First-principles data

| compound | symmetry | case | theory | remark | result |
|---|---|---|---|---|---|
| indium titanium oxide In2TiO5 | Pnma | point defect In_Ti | r²SCAN with HSE06 band edges | - | unpaired electron number in the q = +2 state 1; unpaired electron number in the q = +1 state 0.00; unpaired electron number in the q = 0 state 1; unpaired electron number in the q = -1 state 0.00 |
| MnRu | Pm-3m | (111) surface, ending in half a plane of Ru over Mn | r2SCAN meta-GGA | - | surface energy 2.74 J/m^2 |
| barium manganese bismuth fluoride BaMnBiF | P4/nmm | (100)-oriented surface, BaMnBiF-terminated, with BaMnBiF beneath | r²SCAN+rVV10 | - | calculated surface band gap 0.76 eV |
| (210) SnB4S7 surface | Pmn21 | S-terminated, with BS and S beneath, from the bulk band edges | r2SCAN meta-GGA | - | electron affinity 3.36 eV |
| Sc2MgZn3 | P-3m1 | (10-10) surface, ending in half a plane of MgZn over ScZn | r2SCAN meta-GGA | - | WF 3.91 eV |
| manganese aluminum telluride MnAl2Te4 | I-42m | (001)-oriented surface, terminated by a half-occupied layer of Mn, with 2 Te beneath | r²SCAN+rVV10 | - | m_loc of the uppermost Mn sites 4.15 μ_B |
| ordered Hg0.25Zn0.75Te | Pmn21 | point defect Te_i, growth conditions most conducive to defect formation | r²SCAN+rVV10 with HSE06 band edges | - | formation energy (charge +2, Fermi level at VBM) 1.75 eV; formation energy (charge +1, Fermi level at VBM) 1.79 eV; formation energy (charge 0, Fermi level at VBM) 2.15 eV; formation energy (charge -1, Fermi level at VBM) 4.19 eV; formation energy (charge -2, Fermi level at VBM) 6.05 eV |
| C15H15NSe2 | P-1 | point defect V_H, 2i site at (0.05, 0.47, 0.38), in equilibrium with the host's decomposition products | r²SCAN+rVV10 with HSE06 band edges | - | formation energy for E_F in the middle of the band gap 1.47 eV |
| bismuth tantalum oxide Bi4Ta2O11 | P-1 | point defect W_Ta, crystallographic site 2i, (x, y, z) = (0.41, 0.2, 0.69) | DD-RSH-CAM | - | (+/0) CTL above the VBM 3.21 eV; (+/0) CTL below the CBM 1.46 eV; (0/-) CTL above the VBM 3.64 eV; (0/-) CTL below the CBM 1.03 eV |
| scandium vanadium oxide Sc2V2O7 | P-1 | (100)-oriented surface, O-terminated, with O and Sc beneath | r²SCAN+U | - | direction-averaged surface stress (tensile positive) 1.7 N/m |
| Ni3Si0.75Ga0.25 | Pm-3m | random-alloy phase | r2SCAN meta-GGA | - | mean atomic volume 10.6 Å3/atom |
| calcium zinc oxide CaZn3O4 | Cm | point defect Cl_O, Wyck. 2a, frac. coords. 0.31 0 0.29 | HSE06 hybrid DFT | - | (+/0) CTL above the VBM 2.98 eV; (+/0) CTL below the CBM 0.04 eV |
| (130) AuLaSrTe2S surface | Cmcm | Au-terminated, with S beneath | r²SCAN+rVV10 | - | surface energy 0.49 J/m^2 |
| zinc blende GaAs | - | Te_As–Mg_Ga center | HSE06 hybrid DFT | - | pairing energy (E_F at the VBM, energy released on pairing) 0.46 eV; pairing energy (E_F at midgap, energy released on pairing) 0.46 eV; pairing energy (E_F at the CBM, energy released on pairing) 0.46 eV; pairing energy (neutral defects, energy released on pairing) 1.81 eV |
| Cd2ZnTe3 | Cc | Zn on Cd's site, site 4a at 0.0 0.25 0.5, in the growth that favours it most | r²SCAN+rVV10 with HSE06 band edges | - | formation energy for E_F in the middle of the band gap 0.06 eV |
| (001) Cd4Te2SeS surface | I-42m | terminated by a half-occupied layer of Cd, with SeS beneath, from the bulk band edges | r²SCAN+rVV10 | - | electron affinity 4.60 eV |
| diamond cubic Si | - | V_Si–Ge_Si center | HSE06 hybrid DFT | the host may rearrange around Ge_Si–v_Si(-2) | (-/2-) CTL above the VBM 1.04 eV; (-/2-) CTL below the CBM 0.11 eV |
| (110) CdKGeAs2 surface | P-1 | Cd-terminated, with As beneath, from the bulk band edges | r²SCAN+rVV10 | - | electron affinity 2.88 eV |
| SrGa2B2O7 | Cmcm | (111) surface, ending in half a plane of O over GaB, O, half a plane of O and O | r2SCAN meta-GGA | - | surface relaxation Δz of the outer O atoms (relative to the slab center, outward positive) 0.31 Å |
| Ca2I3Cl | C2/m | - | r²SCAN+rVV10 | - | enthalpy of formation -2.06 eV/atom |
| titanium gold hydride Ti3AuH3 | Pm-3n | (211)-oriented surface, TiH-terminated, with TiAuH beneath | r2SCAN meta-GGA | - | WF 3.68 eV |
| SnY4GeN2 | P-6m2 | neutral point defect V_Ge, germanium chemical potential at its upper limit | r2SCAN meta-GGA | Another defect let the crystal relax to a form that is 4 meV per atom lower, so the crystal may be unstable, though in a metal so small a gain may come from the sampling of k-points | defect formation enthalpy ΔH_f 1.73 eV |
| Al4SbAs3 | P-43m | (210) surface, ending in Al over 2 As, from the bulk band edges | HSE06 hybrid DFT | - | electron affinity 4.06 eV |
| plutonium sulfide PuS | R-3m | (0001)-oriented surface, terminated by a half-occupied layer of S, with Pu beneath | r2SCAN meta-GGA | - | surface relaxation Δz of the outer S atoms (relative to the slab center, outward positive) -0.16 Å |
| (010) 2-MnP4 surface | - | P-terminated, with P and Mn beneath | r2SCAN meta-GGA | - | surface relaxation Δz of the outer P atoms (relative to the slab center, outward positive) -0.07 Å |
| iron tantalum sulfide FeTa3S6 | P6322 | - | r2SCAN meta-GGA | - | mean atomic volume 17.8 Å3/atom |
| iron silicide Fe10Si | C2/m | (010)-oriented surface, Fe10Si-terminated, with Fe10Si beneath | r2SCAN meta-GGA | - | direction-averaged surface stress (tensile positive) 1.6 N/m |
| AlWO4 | C2/m | (20-1) surface, ending in O over O and Al, from the bulk band edges | r²SCAN+U | - | electron affinity 5.35 eV |
| silver zinc indium sulfide Ag2ZnIn2S5 | Cm | point defect Yb_Ag, Wyck. 2a, frac. coords. 0 0 0 | r²SCAN with HSE06 band edges | further charges may be stable | unpaired electron number in the q = +2 state 1; unpaired electron number in the q = +1 state 0.00 |
| SrxCr1−xO (x = 0.969) | Fm-3m | random-alloy phase | r2SCAN meta-GGA | - | enthalpy of formation -2.92 eV/atom |
| manganese indium gallium fluoride MnInGaF6 | P312 | (0001)-oriented surface, terminated by a half-occupied layer of In, with 3 F beneath | r²SCAN+U | - | surface relaxation Δz of the outer In atoms (relative to the slab center, outward positive) -0.42 Å |
| (11-2) CaSiP2O8 surface | C2/m | O-terminated, with O beneath | r2SCAN meta-GGA | - | surface energy 0.69 J/m^2 |